r2SCAN run on FeGe (P4/mmm) finished: ΔE_f = 0.27 eV/atom